{"compound": "C6H8O3", "space_group": "P21/c", "method": "r2SCAN+rVV10", "formation enthalpy [eV/atom]": -0.45}